Simulation summary

## Al0.75Ga0.25As0.875Sb0.125/In0.125Ga0.875As0.625Sb0.375 heterostructure (substrate: InP(001))
HSE06+SOC results
CBO (In0.125Ga0.875As0.625Sb0.375 − Al0.75Ga0.25As0.875Sb0.125): -0.433 eV
VBO (Al0.75Ga0.25As0.875Sb0.125 − In0.125Ga0.875As0.625Sb0.375): -0.490 eV
computed Eg(Al0.75Ga0.25As0.875Sb0.125): 1.52 eV
computed Eg(In0.125Ga0.875As0.625Sb0.375): 0.596 eV

## Bi2CaLa2 (No. 127)
r2SCAN results
ΔHf: -1.08 eV/atom

## cubic RbMnF3(100) on a cubic PbSe(100) substrate
r2SCAN+rVV10 with HSE06 band edges results
VBO (RbMnF3 − PbSe): -1.67 eV
CBO (RbMnF3 − PbSe): 3.51 eV

## cubic Au(111) grown on monoclinic ZnWO4(010)
r2SCAN+rVV10 results
shortest interfacial contact distance: 2.76 Å
interface dipole barrier: 0.0801 eV

## solid solution of chlorine in silver at a temperature of 750 K
r2SCAN results
segregation free energy at grain boundaries (ΔF_seg): -0.470 eV
E_seg at the most stable site: -0.677 eV
solute misfit volume: 6.50 Å3

## cubic YPt3(110) grown on orthorhombic Ag3PS4(100)
r2SCAN+rVV10 results
shortest interfacial contact distance: 2.23 Å
interface dipole barrier: 0.373 eV

## hexagonal FeSn(10-10) grown on cubic Xe(100)
r2SCAN+rVV10 results
shortest interfacial contact distance: 3.65 Å
interface dipole barrier: 0.409 eV

## P63/mmc Re(0001) on Pnma ScAlO3(100)
r2SCAN+rVV10 results
shortest interfacial contact distance: 2.09 Å
interface dipole barrier: 1.52 eV

## P63/mmc TaS2(0001) on P4/nmm SmSF(001)
r2SCAN+rVV10 results
remark: this method failed a lab check: work of separation
separation work: 0.308 J m⁻²

## Pnma YScO3(100) on Pnma CaZrO3(100), fit 2
r2SCAN+rVV10 results
separation work: 3.12 J m⁻²
shortest interfacial contact distance: 2.10 Å
interface dipole barrier: 0.0463 eV

## orthorhombic HfSi2(010) grown on cubic Ag(100)
r2SCAN+rVV10 results
separation work: 2.30 J m⁻²
shortest interfacial contact distance: 2.50 Å
ΔΦ (HfSi2 relative to Ag): -0.0682 eV

## tetragonal LuPO4(110) grown on monoclinic Ga2O3(100)
r2SCAN+rVV10 results
separation work: 0.668 J m⁻²
shortest interfacial contact distance: 2.05 Å
interface dipole barrier: 0.000193 eV